Calculated properties

Calculations on an isolated pair of neutral F and V atoms (lowest electronic state found, head-on collision, by centre-of-mass energy) with scalar-relativistic Hartree-Fock (remark: not checked against measurements) yield an apsis of the collision at 1 eV of 1.385 Å, an apsis of the collision at 3 eV of 1.330 Å, an apsis of the collision at 10 eV of 1.195 Å, an apsis of the collision at 30 eV of 1.002 Å, an apsis of the collision at 100 eV of 0.758 Å and an apsis of the collision at 300 eV of 0.570 Å.
Calculations on the H–Pt pair (neutral atoms, isolated) (energies in the center-of-mass system, collision at zero impact parameter, lowest state found) with scalar-relativistic PBE0 (remark: not checked against measurements; lacks spin-orbit coupling, which matters here) yield an apsis of the collision at 1 eV of 1.086 Å, an apsis of the collision at 3 eV of 1.029 Å, an apsis of the collision at 10 eV of 0.906 Å, an apsis of the collision at 30 eV of 0.742 Å and an apsis of the collision at 100 eV of 0.544 Å.
With scalar-relativistic PBE0, we obtain for the Ge–Br pair (neutral atoms, isolated) (energies in the center-of-mass system, collision at zero impact parameter, lowest state found) (remark: not checked against measurements) an apsis of the collision at 1 eV of 1.755 Å, an apsis of the collision at 3 eV of 1.685 Å, an apsis of the collision at 10 eV of 1.535 Å, an apsis of the collision at 30 eV of 1.326 Å, an apsis of the collision at 100 eV of 1.051 Å and an apsis of the collision at 300 eV of 0.816 Å.
Calculations on the N–Sc pair (neutral atoms, isolated) (energies in the center-of-mass system, collision at zero impact parameter, lowest state found) with scalar-relativistic LDA (remark: not checked against measurements) yield an apsis of the collision at 3000 eV of 0.2086 Å.
With scalar-relativistic MP2, we obtain for an isolated pair of neutral Ru and I atoms (lowest electronic state found, head-on collision, by centre-of-mass energy) (remark: not checked against measurements) an apsis of the collision at 1 eV of 1.936 Å, an apsis of the collision at 3 eV of 1.860 Å, an apsis of the collision at 10 eV of 1.700 Å, an apsis of the collision at 30 eV of 1.491 Å, an apsis of the collision at 100 eV of 1.227 Å and an apsis of the collision at 300 eV of 0.973 Å.
Calculations on the Nb–Bi pair (neutral atoms, isolated) (energies in the center-of-mass system, collision at zero impact parameter, lowest state found) with scalar-relativistic Hartree-Fock (remark: not checked against measurements) yield an apsis of the collision at 1000 eV of 0.749 Å and an apsis of the collision at 3000 eV of 0.544 Å.
With scalar-relativistic r2SCAN, we obtain for the As–Rb pair (neutral atoms, isolated) (energies in the center-of-mass system, collision at zero impact parameter, lowest state found) (remark: not checked against measurements) an apsis of the collision at 1000 eV of 0.615 Å and an apsis of the collision at 3000 eV of 0.4305 Å.
With scalar-relativistic MP2, we obtain for the Ni–Lu pair (neutral atoms, isolated) (energies in the center-of-mass system, collision at zero impact parameter, lowest state found) (remark: not checked against measurements; less sure, as one determinant describes the pair poorly) an apsis of the collision at 100 eV of 1.041 Å.